{"formula": "K₂Cr₂AsSe₆", "sg": "C2/m", "xc": "r2SCAN+rVV10", "distance to the convex hull [meV atom⁻¹]": 13, "cohesive energy per atom [eV/atom]": 3.47, "crystal density [g cm⁻³]": 4.39}
{"formula": "Sr₂ZrIr₄Ge₃", "sg": "P4̄m2", "xc": "r2SCAN", "absorptive part of the interband relative permittivity at 0.5 eV": 36, "absorptive part of the interband relative permittivity at 0.75 eV": 23, "absorptive part of the interband relative permittivity at 1 eV": 19, "absorptive part of the interband relative permittivity at 1.25 eV": 21, "absorptive part of the interband relative permittivity at 1.5 eV": 21, "absorptive part of the interband relative permittivity at 2 eV": 14}